Calculated properties

gaseous La(NMe2)2(OH)⁻, doublet, anion of: bis(dimethylamido)(hydroxo)lanthanum by ωB97X-D3(BJ) -> zero-point energy 4.671 eV
gaseous SeCl(NiPr2)⁻, doublet, in loosely held pieces, anion of: chloro(diisopropylamido)selenium by ωB97X-D3(BJ) -> zero-point energy 5.362 eV
gaseous CoCp(CO)(thf)⁻, doublet, in loosely held pieces, anion of: carbonyl(cyclopentadienyl)(tetrahydrofuran)cobalt by ωB97X-D3(BJ) -> zero-point energy 5.696 eV
gaseous SbMe2(NEtMe), name: (ethylmethylamido)dimethylantimony by ωB97X-D3(BJ) -> zero-point energy 5.005 eV
gaseous Zr(SiH3)(NMe2)3⁻, doublet, anion of: tris(dimethylamido)(silyl)zirconium by ωB97X-D3(BJ) -> zero-point energy 7.206 eV
gaseous Cu(nacnac)(CNMe), name: (N,N'-dimethyl-2,4-pentanediiminato)(methyl isocyanide)copper by ωB97X-D3(BJ) -> zero-point energy 6.601 eV
gaseous Sn(OH)(iPr-amd)⁺, doublet, cation of: (N,N'-diisopropylacetamidinato)(hydroxo)tin by ωB97X-D3(BJ) -> zero-point energy 7.019 eV
gaseous CoCp(C4H6)⁺, doublet, cation of: (butadiene)(cyclopentadienyl)cobalt by ωB97X-D3(BJ) -> zero-point energy 4.770 eV
gaseous Fe(C6H6)(C4H6)⁻, doublet, anion of: (benzene)(butadiene)iron by ωB97X-D3(BJ) (remark: the ion is at best metastable) -> zero-point energy 5.093 eV
gaseous W(O)Et4⁻, doublet, anion of: tetraethyloxotungsten by ωB97X-D3(BJ) -> zero-point energy 7.129 eV
gaseous Te(NH2)(NHtBu)⁻, doublet, anion of: amido(tert-butylamido)tellurium by ωB97X-D3(BJ) -> zero-point energy 4.390 eV
gaseous Si(OMe)3(dmp)⁺, doublet, cation of: (3-dimethylaminopropyl)trimethoxysilane by ωB97X-D3(BJ) -> zero-point energy 8.126 eV